Compound  Method  Remark  log10 of the reverse rate coefficient in s⁻¹ per surface site at 300 °C, for unit coverages of the reacting species
bromine transfer from adsorbed SiBrI<sub>3</sub> to the Si-terminated HfSi(210) surface (b < c < a setting) to form adsorbed SiI<sub>3</sub>  harmonic transition-state theory on r²SCAN+rVV10//rev-vdW-DF2  the same calculation in rev-vdW-DF2 missed its lab check on barriers; an adsorbate has partly split; it probably has a faster way to split; a reactant or product has no intact minimum  6.6
the reaction TaCp(CO)2* → TaCp(CO)* + CO* on N-terminated ε-TaN(10-11)  harmonic transition-state theory on optB88-vdW//rev-vdW-DF2  the same calculation in rev-vdW-DF2 missed its lab check on barriers  8.5